First-principles data

Q: What does r²SCAN give for Si substituting for In at the Au(001)/InP(001) interface (impurity sheet density 1.43×10¹⁴ cm⁻²) (remark: a nearly equal site gives another shift; the Fermi level reaches a band edge; an idealized interface; this method failed its lab check on Si and Ge)?
A: The change in electron barrier height upon doping is -0.53 eV.

Q: What does HSE give for NiGe(212)/Ge(001) interface with interstitial H (impurity sheet density 1.55×10¹⁴ cm⁻²) (remark: a coarse k-mesh; an idealized interface; the same calculation in r2SCAN failed its lab check)?
A: The change in electron barrier height upon doping is -0.09 eV.